Calculated properties

* amorphous InGaZnO4, Ga atom (bonded to 4 O; 3.99 Å from the defect) (the higher in coupling of 2 such) at an O vacancy (charge 0; the missing O was bonded to 1 In, 1 Ga and 2 Zn; nearest metals Ga at 1.8 Å, In at 2.3 Å, Zn at 2.5 Å, Zn at 2.5 Å and Zn at 3.2 Å): LAK on r2SCAN geometries (remark: such values missed their lab check; a learned potential made the glass) gallium-71 quadrupolar coupling C_Q 18.6 MHz
* amorphous Ga2O3 (a-Ga2O3), Ga atom (bonded to 4 O; 3.59 Å from the defect) at an O vacancy holding two H (charge +2; as one H on metal and a hydroxyl; the missing O was bonded to 4 Ga; nearest metals Ga at 1.8 Å, Ga at 2.1 Å, Ga at 2.2 Å, Ga at 2.4 Å and Ga at 3.3 Å): r2SCAN (remark: such values missed their lab check; a learned potential made the glass) gallium-71 quadrupolar coupling C_Q -17.8 MHz, electric-field-gradient (EFG) asymmetry η 0.77
* amorphous In-Ga-Zn oxide (In:Ga:Zn = 1:1:2), Ga atom (bonded to 4 O; 3.79 Å from the defect) at an O vacancy (charge +2; the missing O was bonded to 1 In, 1 Ga and 2 Zn; nearest metals Zn at 2.4 Å, In at 2.5 Å, Zn at 2.7 Å, Zn at 2.9 Å and Ga at 3.0 Å): HSE06 on r2SCAN geometries (remark: such values missed their lab check; a learned potential made the glass; includes a lasting rearrangement of the glass) gallium-71 quadrupolar coupling C_Q -11.3 MHz
* a-GaZnO (Ga:Zn = 5:1), Ga atom (bonded to 4 O; 3.35 Å from the defect) at an O vacancy (charge 0; the missing O was bonded to 2 Ga and 1 Zn; nearest metals Ga at 1.6 Å, Ga at 1.8 Å, Zn at 2.5 Å, Ga at 3.0 Å and Ga at 3.3 Å): r2SCAN (remark: such values missed their lab check; a learned potential made the glass) gallium-71 quadrupolar coupling C_Q 25.2 MHz, electric-field-gradient (EFG) asymmetry η 0.65
* amorphous multicomponent oxide with In, Ga and Zn cations in a mole ratio of 1:2:1, Ga atom (bonded to 4 O; 2.43 Å from the defect) at interstitial H (charge -1; as H on metal; nearest metals Ga at 1.6 Å, Ga at 2.4 Å, Ga at 2.7 Å, Ga at 2.8 Å and Zn at 3.4 Å): HSE06 on r2SCAN geometries (remark: such values missed their lab check; a learned potential made the glass; usually not the lowest form at this charge) gallium-71 quadrupolar coupling C_Q 20.8 MHz